Computed values

SevenNet-l3i5 (machine-learned potential) gives Mg2InPO2 (I4/mmm) a lowest zone-center optical phonon frequency (negative if imaginary) of -92.89 1/cm.